DFT results

La2Co2Te (space group P6_3/mmc, hexagonal) | r2SCAN meta-GGA | C11: 101 GPa | C12: 50.8 GPa | C13: 46.3 GPa | C33: 130 GPa | C44: 30.9 GPa
SrCuGaF6 (space group C2, monoclinic) | r2SCAN meta-GGA | first-order pressure coefficient of the electronic gap: 20.9 meV/GPa | calculated hydrostatic deformation potential of the gap (dE_g/dlnV): -1.24 eV | inverse volume compressibility: 59.0 GPa
Ag5PTe6 (space group C2/m) | r²SCAN+rVV10 | ΔHf: 0.01 eV atom⁻¹
Ba3AlSn2 (space group Pnma, orthorhombic) | r2SCAN meta-GGA | density of states at the Fermi level with spin-orbit coupling: 0.19 per eV per atom
Co5V2O8(OH)4 (space group C2/m, monoclinic) | r²SCAN+U | hull distance: 0.0 meV atom⁻¹ | ρ: 4.37 g/cc
BaSrAl2 (space group Amm2) | r2SCAN meta-GGA | interband ε2 at 0.5 eV: 28 | interband ε2 at 0.75 eV: 18 | interband ε2 at 1 eV: 16 | interband ε2 at 1.25 eV: 18 | interband ε2 at 1.5 eV: 16 | interband ε2 at 2 eV: 9.8
Y6AsP2Te3 (space group C2/m, monoclinic) | r²SCAN+rVV10 | ΔHf: -1.81 eV atom⁻¹
Ba2SrRe2N6 (space group C2/m, monoclinic) | r2SCAN meta-GGA | distance between the nearest rhenium and nitrogen atoms: 1.77 angstrom | distance between the nearest strontium and nitrogen atoms: 2.55 angstrom | distance between the nearest barium and nitrogen atoms: 2.87 angstrom